Simulation summary

1. Nb5SnB2 (space group I4/mcm): r²SCAN mean Bader basin volume (Nb) 15.4 Å³, mean Bader basin volume (Sn) 23.0 Å³, mean Bader basin volume (B) 11.7 Å³
2. Sr2Pd5In3 (space group Ibam): r²SCAN electrons per atom (filled shells, Pd 4d) 9.5, band centre from the Fermi level (filled shells, Pd 4d) -2.81 eV, electrons per atom (filled shells, In 5s) 1.3, band centre from the Fermi level (filled shells, In 5s) -5.77 eV, electrons per atom (filled shells, In 5p) 2.2, band centre from the Fermi level (filled shells, In 5p) -2.61 eV
3. BaCu2P4 (space group Fddd): r²SCAN mean Bader charge (Ba) 1.39 e, mean Bader charge (Cu) 0.23 e, mean Bader charge (P) -0.46 e
4. TiTaO4 (space group Pc): HSE06 calculated least direct gap 2.44 eV, calculated band gap with spin-orbit coupling 2.26 eV
5. Tl2CeU3O12 (space group R-3m): r²SCAN mean Bader charge (Tl) 0.83 e, mean Bader charge (Ce) 2.45 e, mean Bader charge (U) 3.03 e, mean Bader charge (O) -1.10 e
6. TiMnRuIr (space group F-43m): r²SCAN states at the Fermi level per eV per atom of its element (Ti 3d) 0.90, states at the Fermi level per eV per atom of its element (Mn 3d) 0.46, states at the Fermi level per eV per atom of its element (Ru 4d) 0.84, states at the Fermi level per eV per atom of its element (Ir 5d) 0.53
7. Cu4Ga3AlSe8 (space group P1): r²SCAN electrons per atom (filled shells, Cu 3d) 9.8, band centre from the valence band top (filled shells, Cu 3d) -1.81 eV, electrons per atom (filled shells, Ga 4s) 1.1, band centre from the valence band top (filled shells, Ga 4s) -7.90 eV, electrons per atom (filled shells, Ga 4p) 1.7, electrons per atom (filled shells, Al 3p) 1.6
8. La3InGa (space group Fmmm): r²SCAN volume 30 Å³ per atom